Simulation summary

- Ge2V3C3Sn2 (P3m1): PBE density of states within about 0.2 eV of the Fermi level 0.725 states/eV per atom, spin polarisation near the Fermi level 30.78 %, largest spin moment on one atom 1.593 μB